Simulation summary

When the band of the umbrella of CH3 bonded to Pt (2 modes per cell) at the reacting site after the step Pt(MeCp)Me3 → Pt(MeCp)Me2* + Me* on uncovered (111) face of iridium (1.0 nm² surface cell) is calculated with r²SCAN+rVV10 (remark: such values missed their lab check in r2SCAN+rVV10; other bonds also changed, which the equation doesn't show; the product may have lower forms), the harmonic wavenumber of the lowest mode in the band is 1185 cm⁻¹ and the upper end of the band's harmonic frequency range is 1215 cm⁻¹.
When the band of the antisymmetric N-C stretch of CH3 bonded to N (mixed with the rock of CH3 bonded to N; the higher in wavenumber of 2 such; 2 modes per cell) at the reacting site after the step Hf(NMe2)4 → Hf(NMe2)3* + NMe2* on GaN(101̄0), clean surface (1.0 nm² surface cell) is calculated with r²SCAN+rVV10 (remark: the product may have lower forms), the harmonic wavenumber of the lowest mode in the band is 1138 cm⁻¹ and the upper end of the band's harmonic frequency range is 1149 cm⁻¹.
When the band of the rock of CH3 bonded to N (the 2nd highest in wavenumber of 3 such; 3 modes per cell) at the reacting site after the step La-O-H* + Hf(NMe2)4 → La-O-Hf(NMe2)3* + HNMe2 (earlier: LaCp3 binds at O-H and loses Cp as CpH, then H2O replaces the grafted group's Cp with OH, releasing CpH (twice)) on α-cristobalite SiO2(101) with 4.9 single silanols per nm² (1.6 nm² cell) is calculated with r²SCAN+rVV10 (remark: such values missed their lab check in r2SCAN+rVV10; other bonds also changed, which the equation doesn't show; the product may have lower forms), the harmonic wavenumber of the lowest mode in the band is 1149 cm⁻¹ and the upper end of the band's harmonic frequency range is 1154 cm⁻¹.
When the band of the antisymmetric Si-C stretch of C bonded to four Si (mixed with the rock of SiH3 bonded to C; the higher in wavenumber of 2 such; 2 modes per cell) at the reacting site after the step Si2H6(g) → SiH3* + SiH3* (at the two atoms of one dimer (bare Si and bare C)) on otherwise H-terminated Si(001)-2×1 (2.4 nm² surface cell) is calculated with r²SCAN+rVV10 (remark: the product may have lower forms), the harmonic wavenumber of the lowest mode in the band is 713 cm⁻¹ and the upper end of the band's harmonic frequency range is 720 cm⁻¹.
We ran r²SCAN+rVV10 on the band of the antisymmetric Si-N stretch of NH bonded to two Si (mixed with the bend of NH bonded to two Si; 9 modes per cell) on β-Si3N4(0001) with 6.0 Cl and 6.0 NH per nm² (1.5 nm² cell) (remark: such values missed their lab check in r2SCAN+rVV10) and found that its harmonic wavenumber of the lowest mode in the band is 962 cm⁻¹ and its upper end of the band's harmonic frequency range is 977 cm⁻¹.
When the band of the antisymmetric stretch of H bonded to Mo and Si (mixed with the symmetric stretch of H bonded to Mo and Si; 2 modes per cell) at the reacting site after the step SiH3(NiPr2) → SiH3* + NiPr2* on uncovered (110) face of molybdenum (1.1 nm² surface cell) is calculated with r²SCAN+rVV10 (remark: such values missed their lab check in r2SCAN+rVV10; the product may have lower forms), the harmonic wavenumber of the lowest mode in the band is 1028 cm⁻¹ and the upper end of the band's harmonic frequency range is 1034 cm⁻¹.
When the band of the Hf-Cl stretch of Cl bonded to Hf (2 modes per cell) at the reacting site after the step O-H* + HfCl4 → O-HfCl3* + HCl on ZrO₂(001) (monoclinic, hydroxylated, 7.5 bridging OH/nm²) (1.1 nm² surface cell) is calculated with r²SCAN+rVV10 (remark: such values missed their lab check in r2SCAN+rVV10; the product may have lower forms; less sure, as it couples to atoms that were held), the harmonic wavenumber of the lowest mode in the band is 316 cm⁻¹, the upper end of the band's harmonic frequency range is 342 cm⁻¹, the harmonic infrared absorption frequency for surface-normal polarisation is 342 cm⁻¹ and the harmonic vibrational wavenumber for polarisation in the surface plane is 319 cm⁻¹.
When the band of the bend of OH bonded to two Hf (mixed with the antisymmetric Hf-O stretch of OH bonded to two Hf; the 5th highest in wavenumber of 6 such; 3 modes per cell) at the reacting site before the step O-H* + O-HfCl3* → (O)2HfCl2* + HCl (earlier: HfCl4 binds at O-H and loses Cl as HCl) on amorphous HfO₂ slab bearing 6.7 OH per square nanometer of surface (1.2 nm² surface cell) is calculated with r²SCAN+rVV10 (remark: such values missed their lab check in r2SCAN+rVV10; one small patch, and a learned potential made the glass), the harmonic wavenumber of the lowest mode in the band is 606 cm⁻¹, the upper end of the band's harmonic frequency range is 628 cm⁻¹ and the harmonic infrared absorption frequency for surface-normal polarisation is 627 cm⁻¹.
When the band of the Al-N stretch of NH2 bonded to Al (4 modes per cell) at the reacting site after the step N-H* + N-Hf(NH2)3* → (N)2Hf(NH2)2* + NH3 (earlier: HfCl4 binds at N-H and loses Cl as HCl, then NH3 replaces the grafted group's Cl with NH2, releasing HCl (three times)) on NH₂/H-terminated AlN(101̄0) (one NH₂ on each surface Al, one H on each surface N) (0.9 nm² surface cell) is calculated with r²SCAN+rVV10 (remark: the product may have lower forms), the harmonic wavenumber of the lowest mode in the band is 715 cm⁻¹, the upper end of the band's harmonic frequency range is 769 cm⁻¹, the harmonic infrared absorption frequency for surface-normal polarisation is 768 cm⁻¹ and the harmonic vibrational wavenumber for polarisation in the surface plane is 744 cm⁻¹.
When the band of the bend of CH bonded to two C and Ru (mixed with the C-C stretch of CH bonded to two C and Ru; the 3rd highest in wavenumber of 5 such; 3 modes per cell) at the reacting site after the step O-H* + Ru(EtCp)2 → O-Ru(EtCp)* + EtCpH on (0001)-oriented α-Al₂O₃ with a hydroxylated surface (15.3 bridging OH sites/nm²) (1.4 nm² surface cell) is calculated with r²SCAN+rVV10 (remark: such values missed their lab check in r2SCAN+rVV10; the product may have lower forms), the harmonic wavenumber of the lowest mode in the band is 1019 cm⁻¹, the upper end of the band's harmonic frequency range is 1055 cm⁻¹, the harmonic infrared absorption frequency for surface-normal polarisation is 1042 cm⁻¹ and the harmonic vibrational wavenumber for polarisation in the surface plane is 1028 cm⁻¹.
When the band of the antisymmetric C-H stretch of CH3 bonded to three Ru (2 modes per cell) at the reacting site after the step OMe* → O* + CH3* (earlier: OMe is adsorbed alone) on uncovered (0001) face of ruthenium (1.0 nm² surface cell) is calculated with r²SCAN+rVV10 (remark: such values missed their lab check in r2SCAN+rVV10; the product may have lower forms), the harmonic wavenumber of the lowest mode in the band is 2839 cm⁻¹ and the upper end of the band's harmonic frequency range is 2848 cm⁻¹.
We ran r²SCAN+rVV10 on the band of the antisymmetric C-H stretch of CH3 bonded to Si (6 modes per cell) at the reacting site after the step SiMe3(NMe2) → SiMe3* + NMe2* on bare InAs(110) (1.6 nm² cell) (remark: the product may have lower forms) and found that its harmonic wavenumber of the lowest mode in the band is 3067 cm⁻¹, its upper end of the band's harmonic frequency range is 3108 cm⁻¹, its harmonic infrared absorption frequency for surface-normal polarisation is 3080 cm⁻¹ and its harmonic vibrational wavenumber for polarisation in the surface plane is 3088 cm⁻¹.